We ran evGW0@PBEsol on gallium niobate (I4̄) (+1% strain applied along the [110] axis) and found that its calculated band gap is 7.3 eV.
We ran r²SCAN on Rb₂VF₄ (I4/mmm) (under biaxial strain of -0.5% in the (001) plane) and found that its mean atomic volume is 17 Å³/atom.
When K2ZnO2 (I4/mmm) is calculated with HSE06, the calculated band gap is 3.5 eV.
When W₂IrCu (I4/mmm) is calculated with LDA, the mean atomic volume is 14 Å³/atom.
When NiRh₂Ga₃ (P4/mmm) is calculated with PET-OMat-S (machine-learned potential), the bulk modulus is 162 GPa.
When Hf₃SiO₈ (P4̄3m) is calculated with r²SCAN-L, the mean atomic volume is 10 Å³/atom.
When Pb₅SeTe₄ (C2/m) (under biaxial strain of +1% in the (010) plane) is calculated with PBEsol, the elastic strain energy is 1.746 meV atom⁻¹ and the average in-plane stress (tensile positive) is 0.854 GPa.
We ran r²SCAN+rVV10 on NbTi₂Ru (P4/mmm) and found that its near-Fermi-level density of states (DOS, window half-width ≈ 0.2 eV) is 0.828 states/eV per atom and its mean Fermi velocity ⟨vF⟩ is 3.952 10⁵ m/s.
When Mn₄Pd₃Ni (P4/mmm) is calculated with HSE06, the magnetic moment per atom is 2.4 μB/atom.
We ran SevenNet-0 (machine-learned potential) on TaRh₃ (P6₃/mmc) (in the unit cell of WRh₃) (remark: without LO-TO splitting) and found that its top zone-centre optical mode is 211 cm^-1.
We ran PBEsol on Ti₄Pt₄SnSi₃ (P4̄3m) and found that its orientationally averaged effective hole mass (harmonic average) is 0.728 mₑ, its GH is 70.86 GPa, its Young's modulus (Voigt–Reuss–Hill average) is 187.0 GPa, its frequency of the highest optical mode at Γ in the computed cell is 354.4 cm^-1, its ΔH_mix relative to TiPtSn (F4̄3m) and TiPtSi (F4̄3m) is 19.61 meV atom⁻¹ and its Poisson's ratio (Voigt–Reuss–Hill average) is 0.319.
We ran rVV10 on Sb₃S₂ (I4/mmm) and found that its formation enthalpy is 0.1 eV/atom.